Calculated properties

| compound | system | method | remark | enthalpy at 298 K relative to the separated reactants [kJ/mol] |
|---|---|---|---|---|
| product complex of the gas-phase abstraction Sc(Me-amd)3 + OH → Sc(CH3NC(CH3)NCH2)(Me-amd)2 + H2O | doublet; Me-amd: N,N'-dimethylacetamidinate | PBE0-D3(BJ)//ωB97X-D3(BJ) | not checked against measurements | -174.2 |
| reactant-side complex (gas-phase protolysis, Ga(CH₃)₃ + CH₃SH → Ga(CH₃S)(CH₃)₂ + CH₄) | singlet | ωB97M-V//ωB97X-D3(BJ) | not checked against measurements | -42.4 |